First-principles data

- IGZO (space group R3m), Fe incorporated on the In sublattice, ordered approximant, 1e20 defects/cc, each with charge +1 and 4 unpaired e⁻, excl. free-carrier scattering, directional avg.: HSE06 (partly with r2SCAN force constants) + T-matrix and Boltzmann transport (remark: the same calculation in r2SCAN missed its lab check on dopants that give free carriers; the defect's scattering is probably a little low; leaves out scattering by the defect's spin or reorientation; the change in the bonds probably reaches beyond the atoms calculated; the real, disordered material conducts heat much less well) κ_L (300 K, defect IFC perturbation only) 21.3 W m⁻¹ K⁻¹